First-principles data

crystal	symmetry	case	theory	remark	result
TiNbO4	I-4m2	(100)-oriented surface, 5.9 Å thick film	DFT (PBE)	-	WF 3.7 eV
Ta3WMo2	Amm2	(010)-oriented surface, 9.6 Å thick film	DFT (r2SCAN)	-	WF 3.9 eV
GaAl2	C2/c	(001)-oriented surface, 9.2 Å thick film	DFT (LDA)	doubtful	average DOS within approximately ±0.2 eV of the Fermi level 0.500 states/eV per atom
ordered Zr0.5Ti0.5PCl	Pmm2	-	PBE+D3(BJ)	-	calculated VBM–CBM gap 0.0 eV
MnB2	P6/mmm	(11-20) surface, 7.5 Å film	DFT (PBE)	not the ground state	net magnetization 0.7 μ_B/atom
CuAu-ordered GaAs0.5Sb0.5	-	Sn substituting for Sb, biaxial ε_∥ = +2.4% on (001), 6.25% Sn	DFT (PBEsol)	-	unit-cell edge length a 4.278 Å; lattice constant c 5.754 Å; avg. dopant–NN distance (4 neighbors) 2.601 Å; volume change per atom 0.287 %
HfZrNbTe6	Cm	sheet, 1 layer	PBE+D3(BJ)	-	WF 4.6 eV
Ga2ScInO6	R3	-	DFT (r2SCAN)	-	Debye temperature from elastic wave velocities 564.4 K
W2Cr2P3N	P3m1	-	PET-OMat-S (machine-learned potential)	-	cell volume per atom 13 A^3/atom
Si9C	R3m	-	DFT (r2SCAN)	-	average DOS within approximately ±0.4 eV of the Fermi level 0.047 states/eV per atom
CoCu2	P-3m1	-	DFT (PBE)	-	average DOS within approximately ±0.2 eV of the Fermi level 0.760 states/eV per atom; mean magnitude of the group velocity on the Fermi surface 4.072 10⁵ m/s; spin polarization around the Fermi energy -56.22 %; largest on-site spin moment 1.601 Bohr magnetons
epsilon-iron	-	(0001)-oriented surface, 15.4 Å thick film	DFT (LDA)	doubtful	average DOS within approximately ±0.2 eV of the Fermi level 1.418 states/eV per atom